We ran r2SCAN+rVV10 on the etch step (*O)Si(OH)3 + H2O(g) + NH3(g) → *OH + NH3(g) + Si(OH)4(g) (H2O breaking the last Si-O back bond, with NH3 as the proton's relay; once the site has reacted with 2 H2O) on α-cristobalite SiO2(101) surface with 4.9 single silanols/nm² (in-plane cell area of 1.63 nm²) and found that its energy of the highest occupied state of the initial slab, referenced to vacuum is -8.26 eV, its lowest unoccupied orbital energy of the initial slab on the absolute vacuum scale is -1.62 eV, its highest occupied eigenvalue of the reacted slab, referenced to the vacuum level, with no gas-phase products present is -8.18 eV and its lowest unoccupied energy level of the slab relative to vacuum after the reaction step and removal of any gaseous product is -1.50 eV.